First-principles data

ZnV2Ga4 (space group I4/mmm) was studied in PET-OMAD-S (machine-learned potential), where its lowest zone-center optical phonon frequency (negative if imaginary) equals -52.72 cm-1.

MgHgBeS3 (space group Imm2) (biaxial ε_∥ = -4.5%, (001) plane) was studied in hybrid DFT (HSE06) (remark: without LO-TO splitting), where its top zone-centre optical mode equals 581 cm-1.

ordered BaSrTiSe3.5S0.5 (space group P1) was studied in hybrid DFT (HSE06), where its theoretical density equals 4.434 g/cm^3, its avg. NN distance r_NN equals 2.583 angstrom, its length of lattice vector a equals 7.028 angstrom, its b lattice parameter equals 7.107 angstrom, its c equals 8.918 angstrom and its mean nearest-neighbour distance of S equals 2.231 angstrom.

NaCl-type magnesium selenide (-1.5% uniaxial strain parallel to [111]) was studied in DFT (r2SCAN), where its mean clamped-ion dielectric constant equals 5.760, its zero-frequency electronic refractive index (directional average) equals 2.400 and its extraordinary minus ordinary refractive index equals -0.007. As measured, unstrained MgSe (rock salt, Fm-3m) has a refractive index of 2.44 (at 589 nm). As measured, unstrained MgSe (rock-salt, Fm-3m) has an electronic permittivity of 5.95.

Within hybrid DFT (HSE06), LaTaO4 (lanthanum tantalate) (space group I4_1/amd) is found to have a theoretical density of 6.431 g/cm^3, an avg. NN distance r_NN of 1.946 angstrom, a length of lattice vector a of 7.592 angstrom, a c of 6.877 angstrom and a mean Ta-site bond distance (CN = 4) of 1.845 angstrom.

Within hybrid DFT (HSE06), Sr6S5Se (space group C2/m) is found to have a calculated VBM–CBM gap of 3.37 eV.

Within DFT (r2SCAN), Zr4Pd4Li3Ag (space group Imm2) is found to have a theoretical density of 7.313 g/cm^3, an avg. NN distance r_NN of 2.731 angstrom, a length of lattice vector a of 4.901 angstrom, a b lattice parameter of 9.809 angstrom, a c of 8.685 angstrom and an average distance between Ag and its 10 nearest neighbours of 2.900 angstrom.

Within vdW-DF-C09, NiAu3 (space group P4/mmm) is found to have a ΔH_f of 0.07 eV per atom.

Within optB88-vdW, Ti3MgC (space group Pm-3m) (remark: doubtful: it includes the strain energy of another functional's geometry) is found to have a ΔH_f of -0.40 eV per atom.

ordered W0.5Mo0.5Si (space group P-6m2) was studied in DFT (r2SCAN), where its ρ_ab (phonon-limited, 300 K) equals 18.78 μΩ cm, its c-axis electron-phonon resistivity at room temperature equals 12.88 μΩ cm, its electron-phonon coupling constant λ equals 0.229 and its 300 K electron mean free path equals 11.83 nm.

K2ScRuO6 (space group Fm-3m) was studied in DFT (PBEsol), where its D(E) averaged from about 0.2 eV below to about 0.2 eV above E_F equals 0.356 states/eV per atom, its VRH shear modulus G equals 84.70 GPa, its polycrystalline Young's modulus (Hill) equals 212.2 GPa, its elastic constant C11 equals 295.7 GPa, its elastic constant C12 equals 66.32 GPa and its elastic constant C44 equals 69.03 GPa.

Ni2Te (space group P6_3/mmc) was studied in r2SCAN+rVV10, where its D(E) averaged from about 0.2 eV below to about 0.2 eV above E_F equals 0.745 states/eV per atom.